DFT results

Compound, Space group, Method, Remark, Result
OsV2, P-3m1, SevenNet-l3i5 (machine-learned potential), -, G_Hill 69.76 GPa; Young's modulus (Voigt–Reuss–Hill average) 192.6 GPa; single-crystal elastic constant C11 364.2 GPa; single-crystal elastic constant C12 222.1 GPa; single-crystal elastic constant C13 213.5 GPa; single-crystal elastic constant C33 393.3 GPa
LaAcCs2S4, P2/m, PET-MAD-S 1.6 (machine-learned potential), -, "G_Hill 23.95 GPa; Young's modulus (Voigt–Reuss–Hill average) 60.06 GPa; Poisson's ratio (Hill) 0.254; speed of sound (longitudinal, polycrystalline) 3.924 km/s; aggregate shear-wave velocity V_S 2.253 km/s; Θ_D (elastic) 231.3 K"
ordered Ti2Ge0.5Si0.5, I422, PET-OMat-S (machine-learned potential), -, G_Hill 91.61 GPa; Young's modulus (Voigt–Reuss–Hill average) 223.7 GPa; single-crystal elastic constant C11 229.0 GPa; single-crystal elastic constant C12 95.28 GPa; single-crystal elastic constant C13 73.26 GPa; single-crystal elastic constant C33 261.4 GPa
ordered Sn0.5Si0.5PbO4, Cmmm, PBEsol, -, "G_Hill 67.87 GPa; Young's modulus (Voigt–Reuss–Hill average) 180.4 GPa; Poisson's ratio (Hill) 0.329; speed of sound (longitudinal, polycrystalline) 5.768 km/s; aggregate shear-wave velocity V_S 2.912 km/s; Θ_D (elastic) 425.6 K"
MoTiSi2, Pmn21, SevenNet-0 (machine-learned potential), -, "G_Hill 47.02 GPa; Young's modulus (Voigt–Reuss–Hill average) 129.3 GPa; Poisson's ratio (Hill) 0.375; speed of sound (longitudinal, polycrystalline) 6.385 km/s; aggregate shear-wave velocity V_S 2.852 km/s; Θ_D (elastic) 394.1 K"
ordered Si0.75Ge0.25O2, C2, r2SCAN, -, "G_Hill 35.47 GPa; Young's modulus (Voigt–Reuss–Hill average) 60.55 GPa; max. Γ phonon freq. (computed cell) 1184 cm^-1; enthalpy of mixing ΔH_mix from the P41212 end members SiO2 and GeO2 6.441 meV atom⁻¹; Poisson's ratio (Hill) -0.146; speed of sound (longitudinal, polycrystalline) 4.787 km/s"
In6NP5, P3m1, PBEsol, -, G_Hill 30.97 GPa; Young's modulus (Voigt–Reuss–Hill average) 81.12 GPa; single-crystal elastic constant C11 116.0 GPa; single-crystal elastic constant C12 50.07 GPa; single-crystal elastic constant C13 43.23 GPa; single-crystal elastic constant C33 135.5 GPa
Ti2FeLiO6, R3, rigid-ion Morse (force field), not the ground state, G_Hill 87.81 GPa; Young's modulus (Voigt–Reuss–Hill average) 225.1 GPa; single-crystal elastic constant C11 334.1 GPa; single-crystal elastic constant C12 127.8 GPa; single-crystal elastic constant C13 85.86 GPa; single-crystal elastic constant C33 292.2 GPa
ZnVNb4, Amm2, PET-OMAD-S (machine-learned potential), -, "G_Hill 35.91 GPa; Young's modulus (Voigt–Reuss–Hill average) 99.83 GPa; max. Γ phonon freq. (computed cell) 233.0 cm^-1; enthalpy of mixing ΔH_mix from the Cmmm end members V5Zn and Nb5Zn 17.93 meV atom⁻¹; Poisson's ratio (Hill) 0.390; speed of sound (longitudinal, polycrystalline) 4.881 km/s"
BiAgBaSr, F-43m, PBEsol, -, G_Hill 18.80 GPa; Young's modulus (Voigt–Reuss–Hill average) 47.49 GPa; single-crystal elastic constant C11 60.14 GPa; single-crystal elastic constant C12 20.02 GPa; single-crystal elastic constant C44 18.01 GPa; Poisson's ratio (Hill) 0.263
InRhO4, P21/c, HISS, -, "G_Hill 92.46 GPa; Young's modulus (Voigt–Reuss–Hill average) 242.1 GPa; Poisson's ratio (Hill) 0.309; speed of sound (longitudinal, polycrystalline) 6.952 km/s; aggregate shear-wave velocity V_S 3.653 km/s; Θ_D (elastic) 542.7 K"
ordered Mg0.2Cd0.8Te, I-4m2, PET-OMat-S (machine-learned potential), -, G_Hill 12.79 GPa; Young's modulus (Voigt–Reuss–Hill average) 34.16 GPa; single-crystal elastic constant C11 55.77 GPa; single-crystal elastic constant C12 19.10 GPa; single-crystal elastic constant C13 29.24 GPa; single-crystal elastic constant C33 44.09 GPa
Ga3In2BP6, Pmm2, PET-MAD-S 1.6 (machine-learned potential), -, "G_Hill 48.64 GPa; Young's modulus (Voigt–Reuss–Hill average) 122.1 GPa; Poisson's ratio (Hill) 0.255; H_V (empirical estimate) 7.344 GPa; speed of sound (longitudinal, polycrystalline) 5.841 km/s; aggregate shear-wave velocity V_S 3.350 km/s"
BiCaBaF, P4/nmm, PBEsol, -, G_Hill 16.44 GPa; Young's modulus (Voigt–Reuss–Hill average) 42.39 GPa; single-crystal elastic constant C11 57.75 GPa; single-crystal elastic constant C12 21.87 GPa; single-crystal elastic constant C13 25.10 GPa
NiCoB2, Amm2, MACE-MPA-0 (machine-learned potential), -, "G_Hill 113.0 GPa; Young's modulus (Voigt–Reuss–Hill average) 295.1 GPa; Poisson's ratio (Hill) 0.306; speed of sound (longitudinal, polycrystalline) 7.424 km/s; aggregate shear-wave velocity V_S 3.925 km/s; Θ_D (elastic) 656.4 K"
AlNiGe, P4/nmm, MACE-MPA-0 (machine-learned potential), -, G_Hill 44.72 GPa; Young's modulus (Voigt–Reuss–Hill average) 118.5 GPa; single-crystal elastic constant C11 176.6 GPa; single-crystal elastic constant C12 47.87 GPa; single-crystal elastic constant C13 90.93 GPa; single-crystal elastic constant C33 238.3 GPa
Ni6Co2FeMn, Pm, SevenNet-l3i5 (machine-learned potential), -, "G_Hill 95.36 GPa; Young's modulus (Voigt–Reuss–Hill average) 244.2 GPa; max. Γ phonon freq. (computed cell) 349.4 cm^-1; enthalpy of mixing ΔH_mix from the R3m end members FeCoNi3 and MnCoNi3 10.55 meV atom⁻¹; Poisson's ratio (Hill) 0.281; speed of sound (longitudinal, polycrystalline) 5.851 km/s"
Pt5Cu, Cmmm, MACE-MPA-0 (machine-learned potential), -, "G_Hill 69.93 GPa; Young's modulus (Voigt–Reuss–Hill average) 190.8 GPa; Poisson's ratio (Hill) 0.364; speed of sound (longitudinal, polycrystalline) 4.138 km/s; aggregate shear-wave velocity V_S 1.912 km/s; Θ_D (elastic) 259.8 K"
V2NbCN2, Amm2, SevenNet-0 (machine-learned potential), -, "G_Hill 111.5 GPa; Young's modulus (Voigt–Reuss–Hill average) 300.4 GPa; Poisson's ratio (Hill) 0.347; speed of sound (longitudinal, polycrystalline) 8.431 km/s; aggregate shear-wave velocity V_S 4.078 km/s; Θ_D (elastic) 640.0 K"
YSc5N4, C2/m, PET-OMat-S (machine-learned potential), -, "G_Hill 67.59 GPa; Young's modulus (Voigt–Reuss–Hill average) 168.7 GPa; max. Γ phonon freq. (computed cell) 538.4 cm^-1; enthalpy of mixing ΔH_mix from the P-3m1 end members Sc3N2 and Y3N2 28.98 meV atom⁻¹; Poisson's ratio (Hill) 0.248; speed of sound (longitudinal, polycrystalline) 7.019 km/s"
ordered BaScAs0.25P0.75, I4mm, MACE-MPA-0 (machine-learned potential), -, "G_Hill 8.87 GPa; Young's modulus (Voigt–Reuss–Hill average) 24.55 GPa; max. Γ phonon freq. (computed cell) 272.0 cm^-1; enthalpy of mixing ΔH_mix from the P4/nmm end members BaScAs and BaScP -5.004 meV atom⁻¹; Poisson's ratio (Hill) 0.383; speed of sound (longitudinal, polycrystalline) 3.512 km/s"
CaGeF4, Amm2, PBEsol, -, "G_Hill 28.44 GPa; Young's modulus (Voigt–Reuss–Hill average) 74.21 GPa; Poisson's ratio (Hill) 0.305; speed of sound (longitudinal, polycrystalline) 5.174 km/s; aggregate shear-wave velocity V_S 2.743 km/s"
LiVOsPb, F-43m, PBEsol, -, G_Hill 28.03 GPa; Young's modulus (Voigt–Reuss–Hill average) 79.50 GPa; single-crystal elastic constant C11 203.9 GPa; single-crystal elastic constant C12 140.4 GPa; single-crystal elastic constant C44 25.81 GPa
TiSiC2, P63mc, PET-OMat-S (machine-learned potential), -, G_Hill 79.71 GPa; Young's modulus (Voigt–Reuss–Hill average) 208.3 GPa; single-crystal elastic constant C11 327.9 GPa; single-crystal elastic constant C12 107.3 GPa; single-crystal elastic constant C13 121.5 GPa; single-crystal elastic constant C33 264.2 GPa